- F occupying the oxygen site in a-InGaZnO₄, charge +1, as a fluoride ion, with F bonded to Ga at 2.00 Å, In at 2.22 Å, In at 2.41 Å: DFT (r2SCAN) (remark: a learned potential made the glass) ω_max of the defect (harmonic, host fixed) 407 cm^-1, atoms-in-molecules (AIM) charge on that fluorine atom -0.81 e